Simulation summary

PBEsol predicts that RaSrSe$_{2}$ (space group R$\bar{3}$m, #166) has a Hill-averaged shear modulus G$_{H}$ of 23.62 GPa, a VRH-averaged elastic modulus E of 59.39 GPa, a C$_{11}$ of 68.78 GPa, a C$_{12}$ of 22.02 GPa and a C$_{13}$ of 30.01 GPa.
SevenNet-0 (machine-learned potential) predicts that Sr3ZnN (space group Pm-3m) has a Hill-averaged shear modulus G$_{H}$ of 20.30 GPa, a VRH-averaged elastic modulus E of 51.60 GPa, a C$_{11}$ of 66.95 GPa, a C$_{12}$ of 22.79 GPa, a C$_{44}$ of 19.20 GPa and a Poisson's ratio (Voigt–Reuss–Hill average) of 0.271.